compound  system  theory  remark  lower limit on the imaginary-mode frequency νi at the saddle point [cm^-1]
a-SiO2 with 4.1 F atoms/nm²  etch step (*O)2SiF2 + HF(g) + HF(g) → (*O)SiF3 + *OH + HF(g) (HF breaking the Si-O back bond, with a second HF as the proton's relay; once the site has reacted with 1 HF), at the silicon atom that originally has 1.56 and 1.57 Å Si-F bonds and 1.60 and 1.60 Å Si-O bonds, losing the 1.60 Å bond, 1.45 nm² per cell  r²SCAN+rVV10  one patch of a glass that a learned potential made; one site of one small amorphous model; the surface is metastable, as it has a lower form  589